{"compound": "NbAl3", "space_group": "I4/mmm", "system": "interstitial hydrogen (H_{i}) diffusion", "method": "PBEsol on rescaled r2SCAN geometries", "remark": "not checked against measurements", "migration barrier for diffusion in three dimensions (without zero-point energy) [eV]": 1.02, "migration barrier for diffusion in three dimensions (with zero-point energy from r2SCAN) [eV]": 1.01}
{"compound": "SiO2 glass", "system": "reaction Si-O + CH3OH → Si-OCH3 + H-O of one molecule with one Si-O bond, site selected for a low-lying product state, Si–O distance 1.62 Å, first shell of 4 O for the attacked Si and 2 Si for the leaving O, Si–O–Si = 143°", "method": "r2SCAN+rVV10", "remark": "barely checked against measurements; a learned potential made the glass; probably about 0.2 eV too low, to judge by coupled cluster on molecules", "transition-state energy (relative to the free gas and the empty glass) [eV]": 0.59, "activation barrier (from the molecule's lowest state beside the bond) [eV]": 1.06}
{"compound": "InGaZnO4 (amorphous, bare surface)", "system": "surface Ga atom (bonded to 3 O, and to C of the adsorbate; 1.5 Å below the adsorbate-free surface's top heavy atom) beside reacted GaMe3 (split into C2H6Ga (on O) and CH3 (on Ga)), areal coverage of 0.86 per square nanometer", "method": "PBEsol ΔSCF on r2SCAN+rVV10 geometries", "remark": "its lab check passed, but had no case like this; one small patch, and a learned potential made the glass; other products may be lower", "core-level Ga 2p3/2 binding-energy shift (relative to the substrate's own line) [eV]": -0.59}
{"compound": "YHg3", "space_group": "P6_3/mmc", "system": "after r2SCAN structural relaxation", "method": "DFT (PBEsol)", "mean Fermi velocity [×10⁵ m/s]": 7.12}
{"compound": "bare Mo(110) surface", "system": "reaction Ru(EtCp)2 → C14H17Ru* + H* (by C-H scission; Ru(EtCp)2 = bis(ethylcyclopentadienyl)ruthenium) at a full inhibitor layer of butylphosphonic acid (bound by BuPO3H2 → PC4H10O3* + ½ H2; 5.9 per nm²), less one molecule per cell,, A = 1.54 nm², P = 10 Pa", "method": "transition-state theory on r2SCAN+rVV10", "remark": "not checked against measurements; a structure isn't fully relaxed; from a constrained structure, not a true saddle; the reference layer relaxed to a lower form; with estimated vibrations", "Arrhenius activation energy of the reaction from the adsorbed state (250 °C) [eV]": 3.93, "log10 of the prefactor of the reaction from the adsorbed state in s⁻¹ (250 °C)": 12.9, "log10 of the rate constant of the reaction from the adsorbed state in s⁻¹ (250 °C)": -25.0, "log10 of the reaction probability per collision (250 °C)": -37.9}
{"compound": "single Nb adatom on a free-standing pristine 1T-SnS2 monolayer", "method": "HSE06+rVV10 on r2SCAN+rVV10 geometries", "remark": "not checked against measurements; may not be converged; a trap on the path costs more to leave; assumes that the spin changes freely", "barrier to pass through the sheet from where it lands [eV]": 1.68}
{"compound": "cubic In2O3", "system": "phosphorus-for-indium substitution, charge +2, C2 symmetry, local vibrational mode: the highest of 4", "method": "r2SCAN meta-GGA", "remark": "its lab check passed, but had no case like this", "harmonic wavenumber [cm-1]": 962}
{"compound": "zinc blende GaN co-doped with 12.5% Mg and 12.5% Ti on the cation sites", "system": "unstressed, disorder represented by a single Ga36Mg6Ti6N48 quasirandom cell", "method": "r2SCAN+rVV10", "effective coordination number of Ga": 4.0, "mean bond length of Ga [Å]": 1.948, "effective coordination number of Ti": 3.9, "mean bond length of Ti [Å]": 1.920, "effective coordination number of Mg": 4.0, "mean bond length of Mg [Å]": 2.047}
{"compound": "bare Ru(0001) surface", "system": "reaction CHO2* + H2 → HCOOH + H* at a full inhibitor layer of HCOOH (bound by HCOOH → CHO2* + ½ H2; 7.6 per nm²), 1.57 nm² of surface per supercell", "method": "RPBE//r2SCAN+rVV10", "remark": "r2SCAN+rVV10 missed its lab check on layers' densities and losses", "activation barrier (from the adsorbed state) [eV]": 0.76, "transition-state energy (relative to the separated reactants) [eV]": 0.97, "reaction energy (from the separated reactants to the adsorbed products) [eV]": 0.71, "reaction energy (from the separated reactants to the separated products) [eV]": -0.23, "desorption energy of the gaseous product [eV]": -0.94}
{"compound": "Si2ON2", "space_group": "Cmc2_1", "system": "interstitial platinum", "method": "HSE06 hybrid DFT", "distance from the Pt atom to its nearest neighbour, N (charge +2) [Å]": 2.07, "distance from the Pt atom to its nearest neighbour, N (charge +1) [Å]": 2.25, "distance from the Pt atom to its nearest neighbour, N (charge 0) [Å]": 2.08, "distance from the Pt atom to its nearest neighbour, Si (charge -2) [Å]": 2.39, "distance from the Pt atom to its nearest neighbour, Si (charge -4) [Å]": 2.41}
{"compound": "HfO2", "space_group": "Pca21", "system": "N on O's site, charge +2, spin 1/2, on the O site with 3 Hf at a mean 2.10 Å, about C1 symmetry, nucleus: O with 3 Hf at 2.05 to 2.14 Å, 2.54 Å from the atom with the most spin", "method": "PBEsol on HSE06 geometries", "remark": "the electron may be partly the host's own", "isotropic ¹⁷O hyperfine coupling a [MHz]": -9.05, "axial ¹⁷O hyperfine coupling b (A∥ = a + 2b) [MHz]": -7.78, "quadrupole coupling eQVzz/h of ¹⁷O [MHz]": 1.46, "net spin on the atom (in its Voronoi cell) [electrons]": 0.049}
{"compound": "gaseous BHBr⁻", "system": "singlet, anion of: bromohydridoboron", "method": "ωB97X-D3(BJ)", "B-H distance [Å]": 1.238, "B-Br distance [Å]": 2.126, "Br-B-H angle [degrees]": 96}
{"compound": "the gas-phase silylation HfCl4 + SiH4 → Hf(SiH3)Cl3 + HCl", "method": "PW6B95-D3(BJ)//ωB97X-D3(BJ)", "remark": "not checked against measurements; the saddle lies below the separated products", "activation enthalpy at 298 K (from separated reactants, singlet path) [kJ/mol]": 194.1}
{"compound": "diamond-cubic Ge", "space_group": "Fd-3m", "system": "N on Ge's site next to Sn on Ge's site, at the measured lattice, charge +1, atom: N with 3 Ge at 2.09 to 2.10 Å and 1 Sn at 2.29 Å, part of the defect", "method": "r2SCAN meta-GGA", "Bader charge of N (ground state) [e]": -1.34}
{"compound": "gaseous SiH2(PMe3)", "system": "name: dihydrido(trimethylphosphine)silicon", "method": "binary-encounter-Bethe (BEB) theory on Hartree-Fock orbitals with an ωB97M-V threshold", "remark": "not checked against measurements", "electron-impact ionization rate coefficient (Maxwellian electrons, kT = 2 eV) [m³/s]": 1.4e-15, "electron-impact ionization rate coefficient (Maxwellian electrons, kT = 3 eV) [m³/s]": 7.1e-15, "electron-impact ionization rate coefficient (Maxwellian electrons, kT = 5 eV) [m³/s]": 3.3e-14, "electron-impact ionization rate coefficient (Maxwellian electrons, kT = 10 eV) [m³/s]": 1.4e-13}
{"compound": "first transition state in the aqueous oxidation of the Ge-Si bond of Ge(SiH3)F2-SiH3 (a cluster model of SiGe) by peracetic acid", "system": "3 further explicit waters, etchant at 1 mol/L, multistep oxidation; at this point: Si-O forms and H transfer", "method": "ωB97M-V/SMD//B3LYP-D4", "Ge-Si Wiberg bond order (bond to the leaving group)": 0.75, "intrinsic atomic orbital charge on the central Ge [e]": 0.84, "intrinsic atomic orbital charge on the leaving Si [e]": 0.61}